Calculations on a thin film exposing the (100) face of Sr4Sb2N (approximately 10 Å thick, indexed in the ordered unit cell, with P on the outermost Sb sites) with HSEsol+SOC yield a theoretical energy band gap of 0.0 eV.